Q: What does HSE12s+SOC give for a (110) surface slab of BaSr2Zn (slab thickness of about 8 Å, surface indexed in the ordered cell)?
A: The E_vac − E_F is 2.50 eV.

Q: What does PBEsol give for the (10-10) surface of Zr2N in P-3m1 (8.5 Å film)?
A: The E_vac − E_F is 3.19 eV.

Task: estimate the HSE06 result for a (110) surface slab of Ir2CoZn (~8 Å thick, outermost Co replaced by Ni) (remark: doubtful).
Answer: E_vac − E_F 4.93 eV

Task: estimate the PBEsol result for CaSn2Bi2(001) in Cmcm (slab thickness = 9.2 Å).
Answer: E_vac − E_F 3.78 eV

Q: What does r2SCAN give for the (110) surface of Y4ZnAl3 in P4/mmm (12.4 Å film)?
A: The E_vac − E_F is 3.53 eV.

Q: What does r2SCAN+SOC give for ZrTiPdIn(110) in P4mm (slab thickness = 6.4 Å)?
A: The E_vac − E_F is 4.08 eV.

Task: estimate the HSE06 result for the (110) surface of Sc4Te4Se in C2/m (11.3 Å film).
Answer: E_vac − E_F 3.68 eV

Q: What does PBEsol give for Mo3CoNi2Si3(100) in Imm2 (slab thickness = 5.5 Å)?
A: The E_vac − E_F is 4.76 eV.

Q: What does HSE06 give for IrNiSn4(101) in P4/mmm (slab thickness = 7.2 Å)?
A: The E_vac − E_F is 4.28 eV.

Q: What does WC give for NbW2Mo8(110) in C2/m (slab thickness = 8.3 Å)?
A: The E_vac − E_F is 3.85 eV.

Q: What does r2SCAN+SOC give for TaPt2Pd(001) in Pmmn (slab thickness = 14.5 Å)?
A: The E_vac − E_F is 5.14 eV.

Q: What does PBEsol give for the (110) surface of Li2CdSb in Fm-3m (9.5 Å film)?
A: The E_vac − E_F is 3.61 eV.

Task: estimate the r2SCAN result for V9Mo(100) in C2/m (slab thickness = 12.2 Å).
Answer: E_vac − E_F 3.91 eV

Task: estimate the PBEsol result for the (010) surface of BaPtAuBiSb in P21/m (4.8 Å film).
Answer: E_vac − E_F 3.22 eV

Task: estimate the HSE03 result for CaAg2GeSi(100) in I4mm (slab thickness = 6.4 Å).
Answer: E_vac − E_F 4.03 eV

Task: estimate the r2SCAN+rVV10 result for the (001) surface of IrNi in I41/amd (9.3 Å film).
Answer: E_vac − E_F 5.42 eV